r2SCAN+D3(BJ)-ATM run on CuI3 in P-1, neutral O interstitial, 32-atom cell, Cu-rich (remark: doubtful: it includes the strain energy of another functional's geometry) finished: formation energy = 0.20 eV
LDA run on (1 1 0) CaAlSi surface in I41md, 13.4 Å thick layer finished: density of states within about 0.2 eV of the Fermi level = 0.382 states/eV per atom